First-principles data

| Crystal | Space group | Case | Functional | Theoretical smallest valence-to-conduction band gap at the same k-point [eV] |
|---|---|---|---|---|
| Cs2Cu2Cl2IBr | Amm2, no. 38 | uniaxial [001] strain of +1.5% | DD-RSH-CAM | 5.216 |